At the r2SCAN meta-GGA level, TiAl3MgNaSi2O12 (space group C2) shows a mass per unit volume of 3.14 g/cm³, a decomposition energy (negative if stable) of 27 meV atom⁻¹ and a cohesive energy of 6.20 eV per atom.